First-principles data

Ga8GeO14(001) (Pmc21, #26) by DFT (r2SCAN) (remark: may be polar) => surface energy 1.15 J/m²